Computed values

rutile O<sub>2</sub>Ti (space group P4<sub>2</sub>/mnm, No. 136), Cu atom occupying a Ti lattice site (CuTi), charge -1, spin 1, about D2h symmetry, nucleus: Ti with 6 O at 1.90 to 1.99 Å, 2.92 Å from the atom with the most spin, mean of 2 alike by PBEsol on HSE06 geometries (remark: hardly checked against measurements for such a metal) => isotropic ⁴⁷Ti hyperfine coupling a 0.81 MHz, axial ⁴⁷Ti hyperfine coupling b (A∥ = a + 2b) 0.22 MHz